{"compound": "the reaction Ru(tmm)(CO)3* + O* → Ru(CH2C(CH)CH2)(CO)3* + OH* on Ru(0001) precovered with 5.0 O per nm²", "system": "1.59 nm² cell, tmm: trimethylenemethane", "method": "RPBE//rev-vdW-DF2", "remark": "the clean surface's cell may differ in width", "ETS(covered) − ETS(clean), both relative to the gas phase [eV]": 1.44}
{"compound": "HI* + Cl* → HCl* + I* over Mo(110) at an Cl precoverage of 8.9 per nm²", "system": "1.12 nm² cell", "method": "RPBE//rev-vdW-DF2", "remark": "it binds differently on the clean surface", "ETS(covered) − ETS(clean), both relative to the gas phase [eV]": 3.07}
{"compound": "reaction Rh(EtCp)* → Rh(cyclo[C(CHCH3)CHCHCHCH])* + H* on Rh(111) precovered with 4.0 N per nm²", "system": "1.01 nm² cell", "method": "rev-vdW-DF2", "remark": "this method missed its lab check on clean surfaces' barriers; it binds differently on the clean surface", "ETS(covered) − ETS(clean), both relative to the gas phase [eV]": -0.14}